DFT results

When antipolar o-Hf0.5Zr0.5O2 (Pbca) doped with 3.12 cat.% Al and with F on 1.56% of the anion sites (fully relaxed Zr16Hf15AlO63F supercell, one special quasi-random structure) is calculated with r2SCAN+rVV10, the effective number of nearest neighbors of Al is 4.8, the mean bond length around Al is 1.933 Å, the effective number of nearest neighbors of Hf is 6.8, the mean bond length around Hf is 2.135 Å, the effective number of nearest neighbors of Zr is 6.8 and the mean bond length around Zr is 2.145 Å.

When HNEtMe adsorbed on bare Ge(100), with buckled dimers (p(2×2)) (associative (non-dissociative) adsorption at 0.78 nm⁻²) is calculated with rev-vdW-DF2//r2SCAN+rVV10 (remark: the same calculation in r2SCAN+rVV10 missed its lab check), the adsorption energy, negative when adsorption is favourable is -1.37 eV.